First-principles data

Within r²SCAN, a neutral Pt vacancy (V_Pt) (next to 8 Mg and 4 Pt) in tetragonal intermetallic Mg₂ZrPt₃ in P4/mmm (pure-element reservoirs, 24-atom supercell) is found to have a formation energy of 1.76 eV.
Within r²SCAN, triclinic gold silver indium antimonide (Au₅Ag₂In₆Sb₂) in P1 is found to have a density of states N(E) averaged over approximately EF ± 0.4 eV of 0.299 states/eV per atom.